When Rh4Co2Al3Pt3 (#65) (2/2 SL) is calculated with PBEsol, the average distance between Pt and its 8 nearest neighbours is 2.708 Å.